Simulation summary

Calculations on an O atom (bonded to 1 In and 3 Zn; 2.65 Å from the defect) at interstitial H (charge -1; as H on metal; nearest metals Zn at 1.7 Å, Zn at 1.8 Å, In at 2.7 Å, Zn at 2.7 Å and Zn at 2.9 Å) in amorphous In-Zn oxide (In:Zn = 1:3) with r²SCAN (remark: such values missed their lab check; a learned potential made the glass; usually not the lowest form at this charge) yield a ¹⁷O C_Q of 1.71 MHz and an asymmetry ηQ of the quadrupole coupling tensor of 0.44. Calculations on an O atom (bonded to 3 Ga; 3.86 Å from the defect) at an O vacancy (charge 0; the missing O was bonded to 4 Ga; nearest metals Ga at 1.4 Å, Ga at 2.0 Å, Ga at 2.1 Å, Ga at 2.2 Å and Ga at 3.4 Å) in Ga2O3 with an amorphous structure with HSE06 on r²SCAN geometries (remark: such values missed their lab check; a learned potential made the glass) yield a ¹⁷O C_Q of 5.55 MHz. Calculations on an O atom (bonded to 3 In at 2.06 to 2.13 Å) in InGaZnO4 with an amorphous structure (defect-free, quenched sample 4) with HSE06 on r²SCAN geometries (remark: such values missed their lab check; a learned potential made the glass) yield a ¹⁷O C_Q of 5.07 MHz. With r²SCAN with semicore states, we obtain for an O atom (bonded to 3 In and 1 Ga at 1.89 to 2.24 Å) in a-InGaZnO (In:Ga:Zn = 2:1:1) (defect-free, quenched sample 5) (remark: such values missed their lab check; a learned potential made the glass) a ¹⁷O C_Q of -3.31 MHz. Calculations on an O atom (bonded to 3 In and 1 Ga at 1.87 to 2.33 Å) in non-crystalline In-Ga oxide of metal composition In:Ga = 2:1 (defect-free, quenched sample 1) with HSE06 on r²SCAN geometries (remark: such values missed their lab check; a learned potential made the glass) yield a ¹⁷O C_Q of 2.88 MHz. Calculations on an O atom (bonded to 2 In and 1 Ga; 3.06 Å from the defect) at an O vacancy holding one H (charge -1; as H on metal; the missing O was bonded to 2 In and 2 Ga; nearest metals Ga at 2.0 Å, In at 2.1 Å, In at 2.2 Å, Ga at 2.2 Å and In at 3.5 Å) in a-InGaZnO (In:Ga:Zn = 3:2:1) with r²SCAN (remark: such values missed their lab check; a learned potential made the glass; metals trap two of the electrons, and in HSE06 such forms are almost never as stable as charge +1) yield a ¹⁷O C_Q of 5.56 MHz and an asymmetry ηQ of the quadrupole coupling tensor of 0.19. Calculations on an O atom (bonded to 1 In and 2 Ga; 3.17 Å from the defect) at interstitial H (charge +1; as a hydroxyl; nearest metals Zn at 2.5 Å, In at 2.7 Å, Zn at 2.8 Å, Ga at 3.0 Å and Zn at 3.0 Å) in a-InGaZnO (In:Ga:Zn = 1:3:2) with HSE06 on r²SCAN geometries (remark: such values missed their lab check; a learned potential made the glass) yield a ¹⁷O C_Q of 5.31 MHz. With HSE06 on r²SCAN geometries, we obtain for an O atom (bonded to 4 Zn; 3.30 Å from the defect) at an O vacancy (charge 0; the missing O was bonded to 4 Zn; nearest metals Zn at 1.5 Å, Zn at 1.6 Å, Zn at 2.3 Å, Zn at 2.4 Å and Zn at 3.6 Å) in non-crystalline Ga-Zn oxide of metal composition Ga:Zn = 1:5 (remark: such values missed their lab check; a learned potential made the glass) a ¹⁷O C_Q of -2.44 MHz. Calculations on an O atom (bonded to 2 In and 1 Ga at 1.91 to 2.19 Å) in non-crystalline In-Ga oxide of metal composition In:Ga = 3:1 (defect-free, quenched sample 1) with r²SCAN (remark: such values missed their lab check; a learned potential made the glass; the sign means little, as η is near 1) yield a ¹⁷O C_Q of -3.94 MHz and an asymmetry ηQ of the quadrupole coupling tensor of 0.90. With LAK on r²SCAN geometries, we obtain for an O atom (of a hydroxyl; neighbours Ga at 1.85 Å (which has 4 O), In at 2.11 Å (5 O); H at 1.020 Å; 1.02 Å from the defect) at interstitial H (charge +1; as a hydroxyl; nearest metals In at 2.4 Å, Ga at 2.5 Å, Ga at 2.6 Å, Ga at 2.8 Å and Ga at 3.0 Å) in a-InGaZnO (In:Ga:Zn = 1:4:1) (remark: such values missed their lab check; a learned potential made the glass) a ¹⁷O C_Q of 5.43 MHz and an asymmetry ηQ of the quadrupole coupling tensor of 0.63. With r²SCAN, we obtain for an O atom (bonded to 3 Ga; 3.30 Å from the defect) at interstitial H (charge +1; as a hydroxyl; nearest metals Zn at 2.2 Å, Zn at 2.4 Å, Zn at 2.5 Å, Ga at 2.7 Å and Zn at 2.9 Å) in amorphous Ga-Zn oxide (Ga:Zn = 2:1) (remark: such values missed their lab check; a learned potential made the glass) a ¹⁷O C_Q of 3.75 MHz and an asymmetry ηQ of the quadrupole coupling tensor of 0.55. Calculations on an O atom (bonded to 3 Ga at 1.85 to 1.92 Å) in non-crystalline In-Ga oxide of metal composition In:Ga = 1:2 (defect-free, quenched sample 2) with r²SCAN with semicore states (remark: such values missed their lab check; a learned potential made the glass) yield a ¹⁷O C_Q of 5.68 MHz. Calculations on an O atom (bonded to 4 In; 3.56 Å from the defect) at an O vacancy holding one H (charge +1; as H on metal; the missing O was bonded to 4 In; nearest metals In at 2.2 Å, In at 2.2 Å, In at 2.5 Å, In at 3.1 Å and Zn at 3.4 Å) in a-InGaZnO (In:Ga:Zn = 10:1:1) with r²SCAN (remark: such values missed their lab check; a learned potential made the glass; the sign means little, as η is near 1) yield a ¹⁷O C_Q of 2.16 MHz and an asymmetry ηQ of the quadrupole coupling tensor of 0.97. Calculations on an O atom (bonded to 1 In and 3 Zn at 1.94 to 2.14 Å) in amorphous In-Zn oxide (In:Zn = 1:5) (defect-free, quenched sample 2) with HSE06 on r²SCAN geometries (remark: such values missed their lab check; a learned potential made the glass) yield a ¹⁷O C_Q of 1.62 MHz. Calculations on an O atom (bonded to 1 In, 1 Ga and 1 Zn; 3.53 Å from the defect) at an O vacancy (charge +2; the missing O was bonded to 2 In and 1 Ga; nearest metals In at 2.3 Å, In at 2.3 Å, Ga at 2.4 Å, Zn at 2.6 Å and Zn at 3.4 Å) in amorphous In-Ga-Zn oxide (In:Ga:Zn = 4:2:3) with r²SCAN (remark: such values missed their lab check; a learned potential made the glass) yield a ¹⁷O C_Q of 6.31 MHz and an asymmetry ηQ of the quadrupole coupling tensor of 0.23. Calculations on an O atom (bonded to 2 In and 1 Ga at 1.88 to 2.28 Å) in a-InGaZnO (In:Ga:Zn = 3:1:1) (defect-free, quenched sample 2) with HSE06 on r²SCAN geometries (remark: such values missed their lab check; a learned potential made the glass) yield a ¹⁷O C_Q of 4.09 MHz.